| Crystal | Case | Functional | Remark | Classical thermal barrier for electron capture from the 1D configuration-coordinate model, starting charge state +3 [eV] | Marcus barrier for electron capture in charge state +3 [eV] | Marcus barrier for hole capture in charge state +2 [eV] |
|---|---|---|---|---|---|---|
| zinc monoxide | In substituting for Zn paired with a missing O atom (In_Zn–v_O), net spin 0 μB at charge +3 and 1 μB at charge +2, in a metastable form at charge +2 | DD-r2SCAN | one charge is never the lowest (negative U); the pair isn't bound at some charges; one vibration describes it poorly; from an extrapolated curve; such barriers missed their lab check, and real ones can be far lower | 0.26 | 0.05 | 0.00 |